Simulation summary

NaLiO (P213); the learned potential PET-MAD, at its own relaxed structure and not DFT's; equilibrium volume predicted by a machine-learned interatomic potential 11.35 Å3/atom; formation energy ΔEf predicted by a machine-learned interatomic potential (MLIP) for its own relaxed structure -1.645 eV/atom; energy above the convex hull after relaxation with a machine-learned potential alone 34 meV per atom
GeLi₂Pt₂ (#127); a learned potential, which relaxed it where DFT didn't; equilibrium volume predicted by a machine-learned interatomic potential 15.63 Å3/atom; formation energy ΔEf predicted by a machine-learned interatomic potential (MLIP) for its own relaxed structure -0.416 eV/atom; energy above the convex hull after relaxation with a machine-learned potential alone 192 meV per atom
Ba₂CdRh₃ (#166); a learned potential, which relaxed it where DFT didn't; equilibrium volume predicted by a machine-learned interatomic potential 21.19 Å3/atom; formation energy ΔEf predicted by a machine-learned interatomic potential (MLIP) for its own relaxed structure -0.222 eV/atom; energy above the convex hull after relaxation with a machine-learned potential alone -15 meV per atom
CsF₃Hf₂O₃ (#216); a learned potential, which relaxed it where DFT didn't; equilibrium volume predicted by a machine-learned interatomic potential 17.86 Å3/atom; formation energy ΔEf predicted by a machine-learned interatomic potential (MLIP) for its own relaxed structure -3.712 eV/atom; energy above the convex hull after relaxation with a machine-learned potential alone 93 meV per atom
Ru₂ScY₂ (#127); a learned potential, which relaxed it where DFT didn't; equilibrium volume predicted by a machine-learned interatomic potential 21.45 Å3/atom; formation energy ΔEf predicted by a machine-learned interatomic potential (MLIP) for its own relaxed structure -0.292 eV/atom; energy above the convex hull after relaxation with a machine-learned potential alone 113 meV per atom
Pd5GaPb2 (I4/mcm); a learned potential, which relaxed it where DFT didn't; equilibrium volume predicted by a machine-learned interatomic potential 16.90 Å3/atom; formation energy ΔEf predicted by a machine-learned interatomic potential (MLIP) for its own relaxed structure -0.398 eV/atom; energy above the convex hull after relaxation with a machine-learned potential alone 75 meV per atom
CaHgMg₄ (#63); a learned potential, which relaxed it where DFT didn't; equilibrium volume predicted by a machine-learned interatomic potential 24.91 Å3/atom; formation energy ΔEf predicted by a machine-learned interatomic potential (MLIP) for its own relaxed structure -0.194 eV/atom; energy above the convex hull after relaxation with a machine-learned potential alone 38 meV per atom
Te₄Tl₃ (#123); a learned potential, which relaxed it where DFT didn't; equilibrium volume predicted by a machine-learned interatomic potential 34.22 Å3/atom; formation energy ΔEf predicted by a machine-learned interatomic potential (MLIP) for its own relaxed structure -0.099 eV/atom; energy above the convex hull after relaxation with a machine-learned potential alone 95 meV per atom
Lu2FeN3 (Immm); a learned potential, which relaxed it where DFT didn't; equilibrium volume predicted by a machine-learned interatomic potential 11.84 Å3/atom; formation energy ΔEf predicted by a machine-learned interatomic potential (MLIP) for its own relaxed structure -1.294 eV/atom; energy above the convex hull after relaxation with a machine-learned potential alone 81 meV per atom
CsPb₄Pd₃ (#166); a learned potential, which relaxed it where DFT didn't; equilibrium volume predicted by a machine-learned interatomic potential 30.70 Å3/atom; formation energy ΔEf predicted by a machine-learned interatomic potential (MLIP) for its own relaxed structure -0.208 eV/atom; energy above the convex hull after relaxation with a machine-learned potential alone 99 meV per atom
As₂CuGaHf₂ (#115); a learned potential, which relaxed it where DFT didn't; equilibrium volume predicted by a machine-learned interatomic potential 17.69 Å3/atom; formation energy ΔEf predicted by a machine-learned interatomic potential (MLIP) for its own relaxed structure -0.622 eV/atom; energy above the convex hull after relaxation with a machine-learned potential alone 217 meV per atom
La2Ag2I (P63/mmc); a learned potential, which relaxed it where DFT didn't; equilibrium volume predicted by a machine-learned interatomic potential 29.33 Å3/atom; formation energy ΔEf predicted by a machine-learned interatomic potential (MLIP) for its own relaxed structure -0.571 eV/atom; energy above the convex hull after relaxation with a machine-learned potential alone 92 meV per atom
AlReSc (#74); a learned potential, which relaxed it where DFT didn't; equilibrium volume predicted by a machine-learned interatomic potential 17.03 Å3/atom; formation energy ΔEf predicted by a machine-learned interatomic potential (MLIP) for its own relaxed structure -0.424 eV/atom; energy above the convex hull after relaxation with a machine-learned potential alone 21 meV per atom
C₄MgMo₂Sc (#166); a learned potential, which relaxed it where DFT didn't; equilibrium volume predicted by a machine-learned interatomic potential 10.81 Å3/atom; formation energy ΔEf predicted by a machine-learned interatomic potential (MLIP) for its own relaxed structure -0.060 eV/atom; energy above the convex hull after relaxation with a machine-learned potential alone 224 meV per atom
CaIn₂Te₃ (#71); a learned potential, which relaxed it where DFT didn't; equilibrium volume predicted by a machine-learned interatomic potential 30.54 Å3/atom; formation energy ΔEf predicted by a machine-learned interatomic potential (MLIP) for its own relaxed structure -0.801 eV/atom; energy above the convex hull after relaxation with a machine-learned potential alone 109 meV per atom
AsLi₆Si (#166); a learned potential, which relaxed it where DFT didn't; equilibrium volume predicted by a machine-learned interatomic potential 14.26 Å3/atom; formation energy ΔEf predicted by a machine-learned interatomic potential (MLIP) for its own relaxed structure -0.492 eV/atom; energy above the convex hull after relaxation with a machine-learned potential alone 57 meV per atom